DFT results

1. MgIn2Te4 [I-4, #82]: G0W0 from r²SCAN (with r²SCAN's spin-orbit coupling added) calculated least direct gap by G0W0 with spin-orbit coupling 2.10 eV, calculated excess of the least direct gap over the band gap by G0W0 with spin-orbit coupling 0.00 eV